Simulation summary

zirconium monobromide in No. 166 by vdW-DF3-opt2 -> density 5.74 g/cm^3, energy relative to the most stable decomposition products -19 meV atom⁻¹, DOS at the Fermi level 0.19 per eV per atom
actinium oxychloride in No. 129 by r2SCAN+rVV10 (remark: without LO-TO splitting) -> highest-frequency Γ mode without LO–TO splitting 450 cm^-1
YP2O6F in No. 12 by r²SCAN -> density 3.26 g/cm^3, cohesive energy Ec 5.79 eV atom⁻¹
PdBi2 in No. 205 by anisotropic Eliashberg theory in PBEsol -> anisotropic Eliashberg Tc 0.3 K; vs expt.: PdBi2 (monoclinic, α): superconducting temperature 1.7 K
K2CaH4 in No. 139 by r2SCAN+rVV10 -> calculated min. direct gap 3.90 eV
tI-Na2ZnSn5 by r²SCAN -> heat of formation -0.2 eV atom⁻¹
SbPSe3 in No. 160 by r2SCAN+rVV10 -> total magnetic moment per atom 0.0 μ_B/atom
CdBrF in Pnma by r²SCAN -> r2SCAN-calculated ε_inf 3.37